Calculated properties

ZnO [P63mc], I2 stacking fault on (0001), under 2% tensile biaxial strain in the plane / r2SCAN / expansion normal to the fault plane 0.052 Å / −eΔφ across the fault, going toward the cation face (φ = electrostatic potential) -0.276 eV